Calculated properties

HSE06 run on wurtzite AlN (space group P63mc), Ga on Al's site next to a vacancy of Al, charge -2, spin 1/2, about Cs symmetry, nucleus: N with 4 Al at 1.89 to 1.90 Å, 2.89 Å from the atom with the most spin, mean of 2 alike finished: nitrogen-14 hyperfine interaction tensor eigenvalue closest to zero = 1.82 MHz, ¹⁴N principal hyperfine coupling constant (middle by magnitude) = 1.83 MHz, ¹⁴N hyperfine A-tensor eigenvalue with the largest absolute value = 8.00 MHz, core-polarization contribution to the ¹⁴N isotropic hyperfine coupling constant = -1.88 MHz